Crystal	Space group	System	Functional	Remark	Result	measured
SrHN	No. 107	-	r²SCAN+D3(BJ)	-	electron effective mass 0.32 m_e	-
NbAgCu4	No. 216	-	DFT-LDA	-	formation energy 0.07 eV/atom	-
ZrAuGa2	No. 123	-	PET-MAD-S 1.6 (machine-learned potential)	without LO-TO splitting	highest zone-center phonon 226 cm-1	-
Sc2YN3	No. 63	cell parameters taken from Sc2InN3	DFT-LDA	-	density of states within about 0.4 eV of the Fermi level 0.053 states/eV per atom	-
LuScZnIn	No. 139	+3% equibiaxial strain in (110)	SG4	-	volume 21.6 Å³/atom	-
Li4Sr3SnGeN6	No. 8	-	BEEF-vdW	-	calculated band gap 1.79 eV	-
ordered CoSn0.25Si1.75	No. 215	-	DFT (PBEsol)	-	formation energy -0.45 eV/atom	-
AlB2-type titanium diboride	No. 191	-	RPA@r²SCAN	-	formation energy -1.05 eV/atom	formation enthalpy = -315.9 kJ/mol (hexagonal, 298 K)
Ge3C	R3m	-2.25% uniaxial strain along [11-20], other dimensions held	DFT (PBEsol)	-	mean Fermi velocity 4.434 10⁵ m/s; Drude plasma energy (mean over directions) 2.996 eV; resistivity times mean free path, ρλ (mean over directions) 32.13 10⁻¹⁶ Ω m²; energy relative to the unstrained cell 3.859 meV/atom; uniaxial stress, positive in tension -3.201 GPa	-
Mg2AlTaO6	No. 225	-	DFT (r2SCAN)	-	density 5.404 g/cm³; mean distance to the nearest neighbour 2.017 Å; lattice constant a 7.567 Å; mean distance from the Mg site to its 12 nearest neighbours 2.676 Å	-
CsPb2F5	No. 139	+1.6% strain applied along the [100] axis	DFT (PBEsol)	without LO-TO splitting	highest zone-center phonon 320 cm-1	-
thallium(III) phosphate	No. 82	-	SevenNet-0 (machine-learned potential)	doubtful: it relaxed to a cell whose proportions differ from the given one's by over 8%	elastic constant C44 9.53 GPa; Poisson's ratio (Hill average) 0.289; longitudinal speed of sound in a polycrystal 2.450 km/s; transverse speed of sound in a polycrystal 1.335 km/s; elastic Debye temperature 166.3 K	-
Rb2TeO2F4	I4/m	-2.4% uniaxial strain along [001], other dimensions held	DFT (r2SCAN)	without LO-TO splitting	highest zone-center phonon 837 cm-1	-
TiPt2Ge3	No. 6	-	DFT (r2SCAN)	-	density of states within about 0.2 eV of the Fermi level 0.477 states/eV per atom; Drude plasma energy (mean over directions) 3.713 eV; resistivity times mean free path, ρλ (mean over directions) 16.14 10⁻¹⁶ Ω m²	-
HfAuAl	P63/mmc	-	hybrid DFT (HSE06)	-	density of states within about 0.2 eV of the Fermi level 0.416 states/eV per atom; energy relative to the F-43m structure 13.31 meV/atom	-
KNbO3	Amm2	-1.2% biaxial strain in the (001) plane	DFT (r2SCAN)	-	lattice constant a 3.918 Å; lattice constant b 5.647 Å; lattice constant c 5.790 Å; density 4.667 g/cm³; mean distance to the nearest neighbour 2.066 Å; shortest distance from K to its first shell of neighbours 2.746 Å	KNbO3 (perovskite, Amm2): a = 4.007 Å (on the paper's own axes); unstrained KNbO3 (distorted perovskite, Amm2): density = 4.62 g/cm³
Ba2Bi2O2S3	C2/m	-	DFT (r2SCAN)	-	formation energy -1.73 eV/atom	-
K2MgH3F	Immm	at 3 GPa	DFT (PBEsol)	-	lowest optical phonon at the zone centre (negative if imaginary) 119.9 cm⁻¹; mean electronic relative permittivity 2.913; long-wavelength refractive index (mean over directions) 1.707	-
La3Zn2Sn	No. 123	-	DFT (PBEsol)	-	density of states within about 0.2 eV of the Fermi level 0.926 states/eV per atom; shear modulus (Hill average) 22.44 GPa; Young's modulus (Hill average) 59.09 GPa; elastic constant C11 65.88 GPa; elastic constant C12 44.74 GPa; elastic constant C13 46.66 GPa	-
LaEr2In3	No. 123	-	DFT-LDA	-	density of states within about 0.2 eV of the Fermi level 3.760 states/eV per atom; spin polarisation near the Fermi level -82.24 %; largest spin moment on one atom 2.375 μB	-
In4PAsSb2	Cm	-	DFT (r2SCAN)	-	mean distance from In to its 4 nearest neighbours 2.725 Å	-
Mg3PtPd2	No. 123	-	DFT (r2SCAN)	-	Drude plasma energy (mean over directions) 6.891 eV; Drude plasma energy (in the basal plane) 6.274 eV; Drude plasma energy (along c) 7.983 eV; resistivity times mean free path, ρλ (mean over directions) 12.30 10⁻¹⁶ Ω m²; resistivity times mean free path, ρλ (in the basal plane) 14.44 10⁻¹⁶ Ω m²; resistivity times mean free path, ρλ (along c) 9.497 10⁻¹⁶ Ω m²	-
ordered Cd0.25Hg0.375Zn0.375S	No. 156	-	DFT (PBEsol)	without LO-TO splitting	highest zone-center phonon 332 cm-1	-
Al5P2As3	I-4m2	-	r²SCAN+D3(BJ)-ATM	-	mean electronic relative permittivity 7.845; long-wavelength refractive index (mean over directions) 2.801	-